According to HSE06, a neutral cobalt antisite on the aluminum site (next to 4 Co and 4 Ta) in Al4Co2TaTi (space group #99) (vs. pure elements, 32 atoms/cell) (remark: doubtful: it includes the strain energy of another functional's geometry) has a ΔE_f of -1.92 eV.
According to PET-OMat-S (machine-learned potential), a neutral S vacancy (site 6 of 10) in Ta3NbMoS10 (space group R3m) (45-atom cell, from the pure elements) (remark: doubtful: it includes the strain energy of another functional's geometry) has a ΔE_f of 3.03 eV.
At the PBEsol level, a neutral helium interstitial defect in BNi (space group #63) (B-rich case, periodic cell with 24 atoms) shows a ΔE_f of 5.94 eV.
According to PBEsol, a neutral vacancy on the strontium sublattice (site 2 of 2) in O9ScSr3Ti2 (space group #164) (vs. pure elements, 30 atoms/cell) has a ΔE_f of 9.09 eV.
According to r²SCAN, a neutral copper antisite on the zirconium site (next to 3 C) in C2CuZr4 (space group #63) (vs. pure elements, 28 atoms/cell) has a ΔE_f of 2.92 eV.
According to r²SCAN, a neutral Ga vacancy (site 2 of 2) in In5Ga2P3Sb4 (space group Cm) (42-atom cell, from the pure elements) (remark: doubtful) has a ΔE_f of 1.87 eV.
At the PBEsol level, a neutral vacancy on the nitrogen sublattice (next to 3 Ga and 1 In) in AlGa6InN8 (space group #216) (vs. pure elements, 32 atoms/cell) shows a ΔE_f of 2.59 eV.
At the PBEsol level, a neutral Ne interstitial in Ag6Cu (space group R-3) (28-atom cell, Cu-rich) shows a ΔE_f of 4.36 eV.
According to r2SCAN+SOC, a neutral vacancy on the tungsten sublattice in NbTe4W (space group #164) (vs. pure elements, 48 atoms/cell) (remark: doubtful: it includes the strain energy of another functional's geometry) has a ΔE_f of 2.26 eV.
At the PBEsol level, a neutral vacancy on the zinc sublattice in Zn3Zr (space group #194) (Zn-rich case, periodic cell with 24 atoms) shows a ΔE_f of 1.63 eV.
According to PBEsol, the neutral sulfur self-interstitial in AsS2Y3 (space group #71) (vs. pure elements, 30 atoms/cell) has a ΔE_f of 1.48 eV.
According to r²SCAN, a neutral hydrogen interstitial defect in In2NSc6 (space group #225) (vs. pure elements, 36 atoms/cell) has a ΔE_f of -0.70 eV.
At the SOGGA level, a neutral vacancy on the tin sublattice in OSc3Sn (space group #221) (vs. pure elements, 35 atoms/cell) (remark: doubtful: it includes the strain energy of another functional's geometry) shows a ΔE_f of 3.26 eV.
At the PET-OMat-S (machine-learned potential) level, a neutral vacancy on the aluminum sublattice in AlMoPd6 (space group #123) (vs. pure elements, 32 atoms/cell) shows a ΔE_f of 2.81 eV.
According to HSE06, a neutral vacancy on the gold sublattice in Au2PdSn2 (space group #15) (vs. pure elements, 30 atoms/cell) (remark: doubtful: it includes the strain energy of another functional's geometry) has a ΔE_f of 0.48 eV.
According to r²SCAN, a neutral uranium antisite on the cadmium site in β-CdO4U (vs. pure elements, 24 atoms/cell) has a ΔE_f of -6.85 eV.